First-principles data

wurtzite-structure Al₀.₇₅Sc₀.₂₅N containing 4.17 at.% zinc and 4.17 at.% hafnium relative to total cations, σ = 0, Al₃₂Sc₁₂Hf₂Zn₂N₄₈ SQS (one configuration), homogeneous P reversal, wurtzite → h-BN-like → inverted wurtzite
functional: r2SCAN+rVV10
remark: this method missed its lab check; real films switch at far lower fields
intrinsic E_c from the steepest slope of the path (forward): 14.0 MV/cm
intrinsic E_c from the steepest slope of the path (backward): 13.2 MV/cm